DFT results

Formula	Space group	System	Theory	Remark	Result	observed
ordered RbZnAs<sub>0.5</sub>P<sub>0.5</sub>	P-6m2, #187	Zn-site Al (AlZn), 1f position, fractional coordinates 2/3, 1/3, 0.5	r²SCAN+rVV10 with HSE06 band edges	-	unpaired electrons (charge +1) 0.00; unpaired electrons (charge 0) 1	-
Zr<sub>6</sub>Zn<sub>5</sub>Ga	Immm, #71	(001) surface, outermost layer Zr<sub>2</sub>Zn<sub>2</sub>, subsurface Zr<sub>2</sub>Zn<sub>2</sub> and, on the other side, outermost layer Zr<sub>2</sub>ZnGa, subsurface Zr<sub>2</sub>Zn<sub>2</sub>	r²SCAN	-	mean surface energy 1.72 J/m²; mean tensile surface stress averaged over directions 2.1 N/m	-
Bi<sub>2</sub>Se<sub>2</sub>S	Pnma, #62	Bi-site Sn (SnBi), Wyck. 4c, x/a = 0.01, y/b = 0.25, z/c = 0.17	HSE	further charges may be stable	transition level above valence band (+1/-1) 0.67 eV; transition level below conduction band (+1/-1) 0.87 eV	-
In<sub>2</sub>Ti<sub>2</sub>O<sub>7</sub>	C2/m, #12	In-site Mg (MgIn), in the growth limit that most favours this defect	r²SCAN with HSE06 band edges	-	formation energy with Fermi level at valence band top (charge +2) 0.61 eV; formation energy with Fermi level at valence band top (charge 0) 2.11 eV; formation energy with Fermi level at valence band top (charge -1) 3.12 eV	-
Ba2ZnN2	I4/mmm	Ba on Zn's site	r²SCAN with HSE06 band edges	-	unpaired electrons (charge +1) 1; unpaired electrons (charge 0) 0.00	-
Ni<sub>8</sub>Ge	I4/mmm, #139	(301) surface, outermost layer Ni<sub>8</sub>Ge, subsurface Ni<sub>8</sub>Ge	r²SCAN	-	outer atoms move out from slab middle (Ni) -0.04 Å; outer atoms move out from slab middle (Ge) 0.09 Å	-
monoclinic HfO2	P21/c	C on O's site next to S on O's site	PBE0	C_O–S_O(+6) may not be converged; the host may rearrange around C_O(+6); C_O(+6) may not be converged; a level of C_O–S_O may be missing	binding energy (positive if they attract) (C_O(+6) + S_O(0) → C_O–S_O(+6)) 1.70 eV	-
SrAl4O7	C2/c	Si on Al's site, site 8f at 0.17 0.09 0.79, in the growth that favours it most	r²SCAN with HSE06 band edges	further charges may be stable	formation energy with Fermi level in mid gap -0.41 eV	-
SrPtIn<sub>4</sub>	Cmcm, #63	(010) surface, outermost layer In, subsurface Sr and, on the other side, outermost layer 2 In, subsurface In	r²SCAN	-	mean surface energy 0.80 J/m²; mean tensile surface stress averaged over directions 0.2 N/m	-
Y<sub>0.238</sub>Hf<sub>0.762</sub>NiAl	P-62m, #189	random alloy	r²SCAN	-	mixing energy 11.0 meV/atom; interaction parameter 0.183 eV per shared site; density 8.41 g/cm³; volume above Vegard's law -0.3 %	-
CsKZrS3	C2/c	Al on Zr's site	r²SCAN+rVV10 with HSE06 band edges	-	emission width at 300 K (electron capture at charge 0) 0.59 eV	-
ordered InAs<sub>0.5</sub>P<sub>0.5</sub>	I-42d, #122	vacant As site (VAs)	r²SCAN+rVV10 with HSE06 band edges	further charges may be stable	emission width at 300 K (hole capture at charge -1) 0.26 eV	-
Ba<sub>6</sub>Au<sub>2</sub>Al	Fmmm, #69	-	r²SCAN+rVV10	-	formation energy -0.39 eV/atom	-
NASICON-type SrZr<sub>4</sub>(PO<sub>4</sub>)<sub>6</sub>	-	interstitial Zr (Zr<sub>i</sub>)	r²SCAN with HSE06 band edges	further charges may be stable	transition level above valence band (+4/+3) 2.57 eV; transition level below conduction band (+4/+3) 3.84 eV; transition level above valence band (+3/+2) 3.57 eV; transition level below conduction band (+3/+2) 2.85 eV; transition level above valence band (+2/+1) 5.11 eV; transition level below conduction band (+2/+1) 1.31 eV	-
ThSbNSe<sub>2</sub>	P4/nmm, #129	-	r²SCAN+rVV10	-	exfoliation energy 30.5 meV/Å²; exfoliation energy 50 meV/atom; layer ionisation energy 4.87 eV; layer electron affinity 4.74 eV	-
dolomite calcium magnesium carbonate	-	Ca-site La (LaCa)	r²SCAN with HSE06 band edges	-	zero phonon line (hole capture at charge 0) 5.57 eV; relaxation energy (hole capture at charge 0) 2.20 eV; mean phonon energy (hole capture at charge 0) 98 meV; classical barrier to nonradiative capture (hole capture at charge 0) 1.29 eV; emission peak if radiative (hole capture at charge 0) 3.37 eV; emission width at 300 K (hole capture at charge 0) 1.12 eV	-
alpha-tin selenide	-	-	r²SCAN+rVV10	-	theoretical band gap 0.87 eV	band gap = 0.9 eV (Pnma, indirect)
BaGa<sub>4</sub>O<sub>7</sub>	Pmn2<sub>1</sub>, #31	interstitial O (O<sub>i</sub>)	HSE	further charges may be stable	transition level above valence band (+1/0) 1.89 eV; transition level below conduction band (+1/0) 2.69 eV; transition level above valence band (0/-2) 2.57 eV; transition level below conduction band (0/-2) 2.01 eV	-
Ba<sub>2</sub>TeF<sub>2</sub>	I4/mmm, #139	(101) surface, outermost layer half a layer of Te, subsurface F, from the bulk band edges	r²SCAN+rVV10	-	electron affinity 2.59 eV	-
La<sub>3</sub>AgZn<sub>2</sub>	P4/mmm, #123	(100) surface, outermost layer AgZn<sub>2</sub>, subsurface 3 La	r²SCAN	-	work function 4.03 eV	-
CaSiN2	Pbca	Si on N's site, site 8c at 0.15 0.72 0.04	HSE	further charges may be stable	transition level above valence band (+3/+1) 1.48 eV; transition level below conduction band (+3/+1) 3.27 eV; transition level above valence band (+1/0) 1.66 eV; transition level below conduction band (+1/0) 3.09 eV; transition level above valence band (0/-1) 2.31 eV; transition level below conduction band (0/-1) 2.44 eV	-
MgSnN2	I-42d	Mg vacancy	r²SCAN with HSE06 band edges	-	transition level above valence band (+3/+2) 0.32 eV; transition level below conduction band (+3/+2) 1.86 eV; transition level above valence band (-1/-2) 1.77 eV; transition level below conduction band (-1/-2) 0.41 eV	-
Nb<sub>3</sub>PoI<sub>7</sub>	P3m1, #156	-	r²SCAN+rVV10	-	layer thickness between outermost nuclei 4.05 Å; layer strain when freed 0.0 %; layer spacing in the crystal 7.05 Å; shortest contact between layers 3.79 Å	-
silica	C222<sub>1</sub>, #20	O-site N (NO), Wyckoff position 4b at (0, 0.15, 0.25)	HSE	-	transition level above valence band (+1/0) 1.24 eV; transition level below conduction band (+1/0) 6.25 eV; transition level above valence band (0/-1) 3.69 eV; transition level below conduction band (0/-1) 3.80 eV	-
calcium orthostannate	Pbam, #55	Sn-site Ni (NiSn), in the growth limit that most favours this defect	r²SCAN with HSE06 band edges	further charges may be stable	formation energy with Fermi level in mid gap 1.17 eV	-
ordered LiTa<sub>0.25</sub>Nb<sub>0.75</sub>O<sub>3</sub>	R3, #146	Nb-site W (WNb), at (0, 0, 0.11), Wyckoff 3a	HSE	-	zero phonon line (hole capture at charge 0) 4.16 eV; relaxation energy (hole capture at charge 0) 1.04 eV; mean phonon energy (hole capture at charge 0) 85 meV; lower bound on the Huang Rhys factor (hole capture at charge 0) 12.3; classical barrier to nonradiative capture (hole capture at charge 0) 2.36 eV; emission peak if radiative (hole capture at charge 0) 3.13 eV	-
KScO<sub>2</sub>	R-3m, #166	interstitial K (K<sub>i</sub>)	r²SCAN with HSE06 band edges	further charges may be stable	transition level below conduction band (+1/0) 0.49 eV	-
Cu<sub>2</sub>ZnSnSe<sub>3</sub>S	P1, #1	vacant Sn site (VSn)	HSE	-	transition level above valence band (+2/+1) 0.07 eV; transition level below conduction band (+2/+1) 0.84 eV	-
Ag<sub>4</sub>CdSi<sub>2</sub>S<sub>7</sub>	Cc, #9	S-on-Cd antisite defect (SCd)	HSE	-	transition level above valence band (+1/0) 0.23 eV; transition level below conduction band (+1/0) 2.15 eV; transition level above valence band (0/-1) 0.87 eV; transition level below conduction band (0/-1) 1.51 eV; transition level above valence band (-1/-2) 1.32 eV; transition level below conduction band (-1/-2) 1.06 eV	-
Al<sub>2</sub>Te<sub>5</sub>	C2/m, #12	(10-1) surface, outermost layer half a layer of Te, subsurface Te and Te	r²SCAN+rVV10	-	tensile surface stress averaged over directions 0.0 N/m	-
Cu<sub>2</sub>CoB<sub>2</sub>O<sub>6</sub>	P2<sub>1</sub>/c, #14	(10-1) surface, outermost layer O, subsurface 2 Cu and 2 O	r²SCAN+U	-	filled surface states above valence top 0.42 eV; empty surface states below conduction bottom 0.19 eV; tensile surface stress averaged over directions 0.6 N/m	-
cesium hexafluorohafnate	P-3m1, #164	Cs-site Ba (BaCs)	r²SCAN with HSE06 band edges	further charges may be stable	zero phonon line (hole capture at charge 0) 7.48 eV; relaxation energy (hole capture at charge 0) 1.68 eV; mean phonon energy (hole capture at charge 0) 46 meV; lower bound on the Huang Rhys factor (hole capture at charge 0) 36.7; classical barrier to nonradiative capture (hole capture at charge 0) 4.99 eV; emission peak if radiative (hole capture at charge 0) 5.80 eV	-